DFT results

| formula | space group | method | lowest optical phonon frequency at Γ (imaginary shown as negative) [cm⁻¹] |
|---|---|---|---|
| AgCuAl$_4$ | P4/mmm | DFT (LDA) | 130.6 |